First-principles data

With r2SCAN, we obtain for NaScS2 (space group R-3m) a shear modulus of 38.7 GPa, a Young's modulus of 94.7 GPa, a Poisson ratio of 0.22, a density of 2.73 g/cm³, a hydrostatic bulk modulus of 55.9 GPa and a universal anisotropy index of 0.34.

Calculations on arsenopyrite-type RuSbTe with r2SCAN yield a shear modulus of 80.7 GPa, a Young's modulus of 197 GPa, a Poisson ratio of 0.22, a density of 8.70 g/cm³, a hydrostatic bulk modulus of 117 GPa and a universal anisotropy index of 0.38. In experiments on it, the density is 8.87 g/cm³ (arsenopyrite type, 298 K, X-ray density).

Calculations on WIr5Al4 (space group P4/mmm) with r2SCAN yield a shear modulus of 150 GPa, a Young's modulus of 379 GPa, a Poisson ratio of 0.27, a density of 15.2 g/cm³, a hydrostatic bulk modulus of 272 GPa and a universal anisotropy index of 0.32.

Calculations on LaPtSn2 (space group P21/m) with r2SCAN yield a shear modulus of 34.4 GPa, a Young's modulus of 91.3 GPa, a Poisson ratio of 0.33, a density of 9.37 g/cm³, a hydrostatic bulk modulus of 85.2 GPa and a universal anisotropy index of 0.33.

With r2SCAN, we obtain for Ag12Zn3In (space group P4/mmm) a shear modulus of 28.3 GPa, a Young's modulus of 77.7 GPa, a Poisson ratio of 0.37, a density of 9.83 g/cm³, a hydrostatic bulk modulus of 101 GPa and a universal anisotropy index of 1.9.

Calculations on Ti3Mn (space group Immm) with r2SCAN yield a shear modulus of 74.3 GPa, a Young's modulus of 190 GPa, a Poisson ratio of 0.28, a density of 5.44 g/cm³, a hydrostatic bulk modulus of 144 GPa and a universal anisotropy index of 0.27.

With r²SCAN+rVV10, we obtain for C16H16N2O4Zn (space group P2/c) a shear modulus of 3.1 GPa, a Young's modulus of 8.6 GPa, a Poisson ratio of 0.38, a density of 1.53 g/cm³, a hydrostatic bulk modulus of 9.0 GPa and a universal anisotropy index of 4.1.

Calculations on Bi2Cu2O2TeSe (space group P4mm) with r2SCAN yield a shear modulus of 28.8 GPa, a Young's modulus of 77.0 GPa, a Poisson ratio of 0.34, a density of 8.82 g/cm³, a hydrostatic bulk modulus of 78.5 GPa and a universal anisotropy index of 0.76.

With r2SCAN, we obtain for Y2AlGe (space group Amm2) a shear modulus of 55.7 GPa, a Young's modulus of 135 GPa, a Poisson ratio of 0.21, a density of 4.84 g/cm³, a hydrostatic bulk modulus of 76.6 GPa and a universal anisotropy index of 0.37.

Calculations on Sc3Ga3Al2 (space group Cmcm) with r2SCAN yield a shear modulus of 52.4 GPa, a Young's modulus of 131 GPa, a Poisson ratio of 0.25, a density of 4.46 g/cm³, a hydrostatic bulk modulus of 89.0 GPa and a universal anisotropy index of 0.27.

With r2SCAN, we obtain for Ba3Ca2Au2 (space group C2/m) a shear modulus of 8.6 GPa, a Young's modulus of 22.1 GPa, a Poisson ratio of 0.28, a density of 5.22 g/cm³, a hydrostatic bulk modulus of 16.1 GPa and a universal anisotropy index of 1.5.

With r2SCAN, we obtain for RhIr5B4 (space group C2/m) a shear modulus of 101 GPa, a Young's modulus of 272 GPa, a Poisson ratio of 0.35, a density of 15.8 g/cm³, a hydrostatic bulk modulus of 304 GPa and a universal anisotropy index of 2.9.

With r2SCAN, we obtain for Rb3PtH5 (space group P4/mbm) a shear modulus of 8.4 GPa, a Young's modulus of 21.7 GPa, a Poisson ratio of 0.29, a density of 4.25 g/cm³, a hydrostatic bulk modulus of 16.6 GPa and a universal anisotropy index of 0.45.

With r2SCAN, we obtain for BaMgAg2In (space group I-4m2) a shear modulus of 12.8 GPa, a Young's modulus of 35.1 GPa, a Poisson ratio of 0.37, a density of 6.14 g/cm³, a hydrostatic bulk modulus of 44.3 GPa and a universal anisotropy index of 0.93.

Calculations on MoMnNi2P4 (space group Pmm2) with r2SCAN yield a shear modulus of 97.6 GPa, a Young's modulus of 244 GPa, a Poisson ratio of 0.25, a density of 6.27 g/cm³, a hydrostatic bulk modulus of 163 GPa and a universal anisotropy index of 0.17.

With r2SCAN, we obtain for SrLaO2(O2) (space group Cm) a shear modulus of 26.9 GPa, a Young's modulus of 71.2 GPa, a Poisson ratio of 0.32, a density of 4.85 g/cm³, a hydrostatic bulk modulus of 62.5 GPa and a universal anisotropy index of 0.70.

Calculations on Ca5Zn2Al (space group I4/mcm) with r2SCAN yield a shear modulus of 15.8 GPa, a Young's modulus of 40.6 GPa, a Poisson ratio of 0.28, a density of 2.49 g/cm³, a hydrostatic bulk modulus of 30.9 GPa and a universal anisotropy index of 1.3.

With r2SCAN, we obtain for Ni5PdB2 (space group Immm) a shear modulus of 74.1 GPa, a Young's modulus of 200 GPa, a Poisson ratio of 0.35, a density of 8.62 g/cm³, a hydrostatic bulk modulus of 215 GPa and a universal anisotropy index of 1.2.

With r2SCAN, we obtain for CuGa2 (space group I4/mcm) a shear modulus of 33.4 GPa, a Young's modulus of 90.0 GPa, a Poisson ratio of 0.35, a density of 7.53 g/cm³, a hydrostatic bulk modulus of 98.9 GPa and a universal anisotropy index of 0.60.

With r2SCAN, we obtain for HfAlGe (space group Cmcm) a shear modulus of 68.3 GPa, a Young's modulus of 171 GPa, a Poisson ratio of 0.25, a density of 8.68 g/cm³, a hydrostatic bulk modulus of 110 GPa and a universal anisotropy index of 1.1.

With r²SCAN+U, we obtain for Fe3(BO3)F3 (space group P63/m) a shear modulus of 41.7 GPa, a Young's modulus of 110 GPa, a Poisson ratio of 0.32, a density of 4.12 g/cm³, a hydrostatic bulk modulus of 102 GPa and a universal anisotropy index of 0.45.

Calculations on FeSi-type rhodium germanide with r2SCAN yield a shear modulus of 52.3 GPa, a Young's modulus of 133 GPa, a Poisson ratio of 0.27, a density of 9.88 g/cm³, a hydrostatic bulk modulus of 96.9 GPa and a universal anisotropy index of 1.3. Experimentally, RhGe (orthorhombic, Pnma) has a density of 9.7 g/cm³.

Calculations on Sc2HfCo3 (space group P4/mmm) with r2SCAN yield a shear modulus of 74.2 GPa, a Young's modulus of 184 GPa, a Poisson ratio of 0.24, a density of 7.88 g/cm³, a hydrostatic bulk modulus of 118 GPa and a universal anisotropy index of 0.03.

With r2SCAN, we obtain for AgGe2AsS6 (space group C2/c) a shear modulus of 15.3 GPa, a Young's modulus of 39.9 GPa, a Poisson ratio of 0.30, a density of 3.86 g/cm³, a hydrostatic bulk modulus of 31.7 GPa and a universal anisotropy index of 2.0.